formula  space group  theory  result
MgGe  Cmcm  DFT (r2SCAN)  mass density 3.54 g/cm³; ΔE vs. competing phases 245 meV per atom; cohesion energy 2.81 eV per atom; density of states at the Fermi level 0.18 per eV per atom
LiTi$_{4}$N$_{4}$  I4/m  DFT (r2SCAN)  mass density 4.46 g/cm³; ΔE vs. competing phases 54 meV per atom; cohesion energy 6.06 eV per atom; density of states at the Fermi level 0.35 per eV per atom
Ca4MgAl10C10  C2/m  DFT (r2SCAN)  mass density 3.01 g/cm³; ΔE vs. competing phases 10 meV per atom; cohesion energy 5.20 eV per atom
K$_{22}$CaCu$_{8}$O$_{16}$  C2  r²SCAN+U  mass density 2.91 g/cm³; ΔE vs. competing phases 37 meV per atom
Fe$_{3}$RuO$_{6}$  R3  r²SCAN+U  mass density 5.84 g/cm³; ΔE vs. competing phases 80 meV per atom
La$_{7}$Mg$_{2}$N$_{8}$  P-3m1  DFT (PBEsol)  mass density 6.51 g/cm³; ΔE vs. competing phases 3 meV per atom; density of states at the Fermi level 0.18 per eV per atom
In$_{6}$HfS$_{8}$  Fm-3m  r²SCAN+rVV10  mass density 5.45 g/cm³; ΔE vs. competing phases 132 meV per atom; cohesion energy 3.94 eV per atom; density of states at the Fermi level 0.51 per eV per atom
Ac$_{4}$Bi$_{2}$O$_{3}$  P4$_{2}$/nnm  r²SCAN+rVV10  mass density 9.19 g/cm³; ΔE vs. competing phases 47 meV per atom; cohesion energy 5.78 eV per atom; density of states at the Fermi level 0.41 per eV per atom
CsCr$_{3}$O$_{8}$  Pnma  r²SCAN+U  mass density 3.73 g/cm³; ΔE vs. competing phases 6 meV per atom
LuOF  F-43m  DFT (r2SCAN)  mass density 9.46 g/cm³; ΔE vs. competing phases 74 meV per atom; cohesion energy 6.76 eV per atom
Hf$_{3}$S  Cmcm  DFT (r2SCAN)  mass density 12.57 g/cm³; ΔE vs. competing phases 94 meV per atom; cohesion energy 6.34 eV per atom; density of states at the Fermi level 0.56 per eV per atom
CoTiN$_{2}$  C2/m  DFT (r2SCAN)  mass density 6.25 g/cm³; ΔE vs. competing phases 136 meV per atom; cohesion energy 5.61 eV per atom; density of states at the Fermi level 0.11 per eV per atom
TiNbRu$_{2}$  P4/mmm  DFT (PBEsol)  mass density 9.65 g/cm³; ΔE vs. competing phases 26 meV per atom; density of states at the Fermi level 0.78 per eV per atom
SrCaMgAl$_{3}$Si$_{3}$P  Pm  DFT (r2SCAN)  mass density 2.62 g/cm³; ΔE vs. competing phases 30 meV per atom; cohesion energy 3.90 eV per atom
W$_{3}$Si$_{2}$O$_{13}$  P31m  r²SCAN+U  mass density 5.25 g/cm³; ΔE vs. competing phases 24 meV per atom
ZrW$_{2}$N$_{4}$  Pmc2$_{1}$  DFT (r2SCAN)  mass density 10.72 g/cm³; ΔE vs. competing phases 42 meV per atom; cohesion energy 6.91 eV per atom